Calculated properties

* monoclinic zirconia (#14), substitutional Ge impurity at the Zr site paired with a substitutional Mg impurity at the Zr site (GeZr–MgZr), charge -1, spin 1/2, about C1 symmetry, nucleus: Zr with 7 O at 2.04 to 2.29 Å, 6.69 Å from the atom with the most spin: DD-PBE0 on HSE06 geometries (remark: this charge is never the stable one; the isotropic part is numerically unsure by about 3 MHz; the isotropic part lacks core polarization) ⁹¹Zr isotropic hyperfine coupling constant -1.15 MHz
* HfZrO4 (Pc), F on O's site next to Y on Zr's site, polar orthorhombic phase, Hf and Zr in alternate (001) planes, charge +1, spin 1/2, on the O site with 1 Hf and 2 Zr at a mean 2.11 Å, about C1 symmetry, nucleus: Zr with 7 O at 1.99 to 2.27 Å, 3.11 Å from the atom with the most spin: r2SCAN on HSE06 geometries (remark: a lower, rearranged state exists; the isotropic part is numerically unsure by about 3 MHz; the isotropic part lacks core polarization; in a test radical the isotropic part was over 25% off the all-electron value) ⁹¹Zr isotropic hyperfine coupling constant 2.16 MHz